DFT results

r²SCAN run on Ge dangling bond with two Ge and one O back bonds near the Ge(001)/GeO2 interface, 0.9 Å into the Ge from interface 1, total charge 0, reaction: Ge-H + H′2 → Ge-H′ + HH′ (remark: one path at one site in one model; an end point may not be fully relaxed; more than one step, with one saddle converged; not checked against measurements) finished: energy barrier from the initial state to the transition state = 2.48 eV
HISS run on Si dangling bond backed by two C and one N near the nitrided SiO2/4H-SiC(11-20) interface, 0.6 Å into the 4H-SiC from interface 1, total charge 0, reaction: Si-H + NH3 → Si-NH2 + H2 (remark: one path at one site in one model; a lower spin state wasn't relaxed; not checked against measurements) finished: energy barrier from the initial state to the transition state = 4.14 eV, activation energy of the reverse reaction = 4.77 eV
r²SCAN run on HfO2 (polar orthorhombic, Pca2_1) co-doped with La on 6.25% and Y on 6.25% of cation sites, with charge-compensating vacancies on 3.12% of the O sublattice, cell relaxed to zero stress, single Hf28La2Y2O62 SQS, all units switched together via the tetragonal structure (remark: not checked against measurements; includes an atom's hop to another site; the tetragonal structure is distorted) finished: ferroelectric switching barrier = 29.3 meV per formula unit, reaction energy of polarization switching, E_final − E_initial, without dopant rearrangement = 3.3 meV per formula unit, switched charge density along c divided by two (Ps) = 36.7 μC cm⁻²
harmonic transition-state theory on rev-vdW-DF2 run on CH* + O* → OH* + C* on the Co(0001) surface (remark: this method missed its lab check on barriers) finished: log10 of the site-normalized forward rate constant in s⁻¹ at unit coverages, 200 °C = -2.9, log10 of the site-normalized forward rate constant in s⁻¹ at unit coverages, 300 °C = -0.1, log10 of the site-normalized forward rate constant in s⁻¹ at unit coverages, 400 °C = 1.9, log10 of the reverse reaction rate per site in s⁻¹ at unit coverages and 300 °C = 5.0
r²SCAN run on amorphous InGaZnO_x (In/Ga/Zn molar ratio 1/3/6), Zn atom (bonded to 4 O; 3.82 Å from the defect) at an O vacancy holding one H (charge -1; as H on metal; the missing O was bonded to 1 Ga and 3 Zn; nearest metals Zn at 1.4 Å, Zn at 1.4 Å, Zn at 1.6 Å, Zn at 3.4 Å and Zn at 3.4 Å) (remark: such values missed their lab check; a learned potential made the glass; metals trap two of the electrons, and in HSE06 such forms are almost never as stable as charge +1) finished: electric quadrupole interaction constant C_Q(⁶⁷Zn) = -15.7 MHz, quadrupolar asymmetry parameter ηQ = 0.81
optB88-vdW//rev-vdW-DF2 run on cyclo[CH2CH2CH2CH2CH2]_ads → cyclo[CH2CH2CH2CH2CH]_ads + H_ads at the N/Ti-terminated TiN(100) surface (remark: not checked against measurements) finished: ΔE_rxn (species adsorbed separately) = 0.91 eV
r2SCAN+rVV10 with HSE06 band edges run on In3AlAs4 (P-43m), Fe on Al's site, an ordered alloy (remark: spin-orbit coupling matters here, and is left out; less sure for a partly filled d or f shell; this method missed its lab check) finished: (0/-) acceptor level above the valence band = 0.84 eV, (0/-) acceptor level below the conduction band = 0.20 eV
r²SCAN run on interstitial hydrogen in amorphous indium gallium oxide (In:Ga = 1:2), structure 7, 180 atoms per cell (remark: a learned potential made the glass; the activation energy is too high, to judge by measurements) finished: Em (long-range, from the deepest site), q = +1 = 1.36 eV
r2SCAN + T-matrix and Boltzmann transport run on zinc blende GeSi, vacancy on the Ge sublattice, ordered host, 1×10²⁰ defects per cm³ in charge state +2, excluding free-carrier scattering (remark: this method missed its lab check on dopants that give free carriers; the real, disordered material conducts heat much less well; a lower structure may have been missed; this charge state may not be the stable one; rough, as an atom is too loosely held to be harmonic; sensitive to a small gap between the defect's levels) finished: phonon thermal conductivity at 200 K = 31.1 W/mK, phonon thermal conductivity at 400 K = 20.0 W/mK, phonon thermal conductivity at 600 K = 15.9 W/mK
scalar-relativistic r2SCAN run on Ag–La pair (neutral atoms, isolated), lowest-energy state found, ratio of the interatomic potential to the unscreened nuclear repulsion (remark: not checked against measurements) finished: screening function φ(0.8 Å) = 0.0147, screening function φ(0.9 Å) = 0.0103, screening function φ(1 Å) = 0.00705
GGA-PBEsol run on Sb substituting for Si at the (114)[1-10] symmetric tilt grain boundary in C11b MoSi2, one solute atom per 0.81 nm² (remark: not checked against measurements; the fracture surfaces are metastable) finished: solute-induced change in the work of separation per solute atom in the Rice-Wang model, lowest-energy site on either fracture surface (negative = embrittling) = -2.03 eV
PBE0-D3(BJ) run on the gas-phase reaction P(vinyl)3 → PH(vinyl)2 + C2H2 (remark: not checked against measurements) finished: one-step enthalpic barrier at 298 K = 278.4 kJ mol⁻¹, STS − S_reactants at 298 K and 1 bar, single step = -4 J/(mol K)